Simulation summary

compound & system & functional & remark & E(+2/0) − E_V, with E_V of amorphous Hf0.5Zr0.5O2 [eV] \\
\hline
O-vacancy defect near the interface of an amorphous Hf0.5Zr0.5O2 film on amorphous SiO2 & at a depth of 2.7 Å in amorphous Hf0.5Zr0.5O2 from interface 1, with 2 Hf and 1 Zr nearest neighbors & r2SCAN meta-GGA & one site in one model; the glass itself may hold the carrier; includes a wider rearrangement of the stack; not converged with the cell's size; a lower structure may be missing; the same calculation in HSE06 missed its lab check & 3.80 \\